Calculations on the reaction Hf(HCOO)2* + 2 F* → Hf vacancy + HfF2(HCOO)2(g) at a top Hf atom (originally bonded to 6 F; already out on the surface, 6.3 Å from its lattice site) on F-covered monoclinic HfO2(-111), 18.3 F atoms/nm² (rebuilt surface geometry, in-plane cell area 1.31 nm²) with ωB97M-V//r2SCAN+rVV10 (remark: not checked against measurements; includes a rearrangement of the surface; the surface has many rebuilt forms, and lower ones may exist; the surface is metastable, as it has a lower form) yield a desorption energy of the etch product of 3.78 eV.
With rev-vdW-DF2//r2SCAN+rVV10, we obtain for the reaction In(NH2)3* → In vacancy + In(NH2)3(g) at a top In atom (originally bonded to 3 O and 3 F) on fluorinated bixbyite In2O3(111), with 3.4 F per nm² (1.78 nm² cell) (remark: not checked against measurements) a desorption energy of the etch product of 4.98 eV.
Calculations on the reaction Sn(SCH3)2* + 2 F* → Sn vacancy + SnF2(SCH3)2(g) at a top Sn atom (originally bonded to 5 O and 1 F) on rutile SnO2(110) fluorinated to a coverage of 9.3 F atoms/nm² (1.29 nm² surface cell) with r2SCAN+rVV10 (remark: not checked against measurements; a state may be metastable; sensitive to the slab's thickness) yield a desorption energy of the etch product of 3.38 eV.
Calculations on the reaction Hf(OH)2* + 2 Cl* → Hf vacancy + HfCl2(OH)2(g) at a top Hf atom (originally bonded to 4 O and 3 Cl) on surface-chlorinated monoclinic HfO2(-111) (Cl coverage: 9.2 atoms/nm²) (1.31 nm² surface cell) with rev-vdW-DF2//r2SCAN+rVV10 (remark: not checked against measurements; a state may be metastable; includes the strain of a crowded layer; may include a rearrangement of the surface) yield a desorption energy of the etch product of 2.61 eV.
With r2SCAN+rVV10, we obtain for the reaction Al(CH3COO)3* → Al(CH3COO)3(g) at the added Al atom (originally bonded to 5 F) on α-AlF3(01-12) with one extra AlF3 formula unit (1.92 nm² surface cell) (remark: not checked against measurements; a state is an ion pair, not a neutral adsorbed molecule; a state may be metastable) a desorption energy of the etch product of 4.25 eV.
Calculations on the reaction In(DME)* + 3 F* → In vacancy + InF3(DME)(g) (DME = 1,2-dimethoxyethane) at a top In atom (originally bonded to 6 F) on InF3 (01-12) surface (1.17 nm² surface cell) with RPBE//r2SCAN+rVV10 (remark: not checked against measurements) yield a desorption energy of the etch product of 2.21 eV.
Calculations on the reaction La(Me2amd)3* → La vacancy + La(Me2amd)3(g) (Me2amd = N,N'-dimethylacetamidinate) at a top La atom (originally bonded to 8 Cl) on LaCl3 (10-10) surface (1.96 nm² surface cell) with HSE06-D3(BJ)//r2SCAN+rVV10 (remark: not checked against measurements; a state may be metastable) yield a desorption energy of the etch product of 4.26 eV.
With ωB97M-V//r2SCAN+rVV10, we obtain for the reaction Sc(dmae)* + 2 F* → Sc vacancy + ScF2(dmae)(g) (dmae = 2-dimethylaminoethoxide) at a top Sc atom (originally bonded to 5 F) on ScF3(100) at its fivefold site (1.62 nm² surface cell) (remark: not checked against measurements; includes a rearrangement of the surface; the vacancy's form may be peculiar to r2SCAN+rVV10) a desorption energy of the etch product of 5.84 eV.